Computed values

At the a photodiode's simulation (drift-diffusion, with HSE06's gap and AMSET on r2SCAN's bands) level, orthorhombic HgZn5Se3S3 (space group No. 25) (wavelength: 405, thickness: 500, diameter: 20, bias: 1.2, gap: HSE06, bands: semilocal) shows a QE at 405 nm of 99 % and a photocurrent density at saturation of 5537.8 A/cm².